- NiSi2 (space group Fm-3m, #225), Mo substituting for Si: optB86b-vdW on r2SCAN geometries (remark: not checked against measurements) heat of solution of molybdenum (references: bulk Mo and bulk Si) 1.17 eV